[PBEsol] CoCu₃ intermetallic [Cmmm, no. 65]: E_f = 0.1 eV/atom
[PBEsol] MnFe₂Pd₄Pt₅ intermetallic [Pmm2, no. 25]: E_f = -0.2 eV/atom
[PBEsol] WSSe [P6̄m2, no. 187], 35% unlike-species pairs, P6̄m2 ordering (remark: doubtful: it includes the strain energy of another functional's geometry): E_f = -0.7 eV/atom
[PET-MAD-S 1.6 (machine-learned potential)] barium lead aluminum telluride BaPbAl₄Te₈ [P422, no. 89]: E_f = -0.8 eV/atom
[r2SCAN] VSiO4 [I41md]: E_f = -2.8 eV/atom
[LDA] HfSi7C8 [P3m1]: E_f = -0.2 eV/atom
[WC] In3GaAs4 [R3m] (remark: doubtful: it includes the strain energy of another functional's geometry): E_f = -0.2 eV/atom
[r2SCAN] molybdenum hafnium carbide MoHf₂C₃ [P6₃mc, no. 186] (remark: doubtful: it includes the strain energy of another functional's geometry): E_f = -0.2 eV/atom
[r2SCAN] Cd₂Ge₂N₃Br₃ [R3, no. 146]: E_f = -0.1 eV/atom
[SCAN] scandium lutetium aluminum oxide ScLuAl₂O₆ [P2₁/c, no. 14]: E_f = -3.4 eV/atom
[PBEsol] hafnium niobium molybdenum nitride Hf₂NbMoN₄ [P6̄m2, no. 187]: E_f = -1.3 eV/atom
[PBEsol] MgSiSb₂ [R3̄m, no. 166]: E_f = 0.0 eV/atom
[PBE+D3] ordered LiGa₀.₅Al₀.₅Ge [Ima2, no. 46] (remark: doubtful: it includes the strain energy of another functional's geometry): E_f = -0.3 eV/atom
[PBE+D3(BJ)] CuGaSeTe [P3m1]: E_f = 0.0 eV/atom
[r2SCAN] NbTi3O8 [P2/m]: E_f = -3.2 eV/atom
[PET-MAD-S 1.6 (machine-learned potential)] MgSnBi₂ intermetallic [R3m, no. 160]: E_f = 0.0 eV/atom
[SCAN] HfSi2 [I4/mmm]: E_f = -0.3 eV/atom
[MACE-MPA-0 (machine-learned potential)] RbSb2 [C2/m]: E_f = -0.3 eV/atom
[PBE] barium hafnium bismuth bromide Ba₂Hf₂Bi₃Br₃ [P6̄m2, no. 187]: E_f = -1.0 eV/atom
[AM05] strontium aluminum titanium oxide SrAl₂TiO₆ [P4/mmm, no. 123] (remark: doubtful: it includes the strain energy of another functional's geometry): E_f = -2.8 eV/atom
[PBEsol] Pt₃RuGe₂Si₂ [Pm, no. 6]: E_f = -0.6 eV/atom
[LDA] MnFe₂Sn intermetallic [P4/mmm, no. 123] (remark: doubtful: it includes the strain energy of another functional's geometry): E_f = 0.2 eV/atom
[LDA] niobium zirconium oxide NbZr₃O₈ [R3̄m, no. 166] (remark: doubtful: it includes the strain energy of another functional's geometry): E_f = -3.7 eV/atom
[RPBE] FeNiO2 [C2/m]: E_f = -0.8 eV/atom